Task: estimate the PET-MAD-S 1.6 (machine-learned potential) result for Y2AlN3 (Immm).
Answer: isotropic shear modulus μ (Hill approximation) 108.6 GPa, E_Hill 268.5 GPa, Hill-averaged Poisson ratio 0.236, longitudinal wave velocity of the polycrystalline aggregate 7.655 km s⁻¹, S-wave velocity of the polycrystalline material 4.500 km s⁻¹ and elastic Debye temperature θ_D 635.9 K

Q: What does r2SCAN+rVV10 give for Ge2SeTe (P21/m) (+2.4% [010]/[100] shear strain)?
A: The average nearest-neighbour interatomic distance is 2.623 Å, the distance from tellurium to the closest atom in its first coordination shell is 2.785 Å and the longest center-to-vertex distance in the Te coordination polyhedron is 3.402 Å.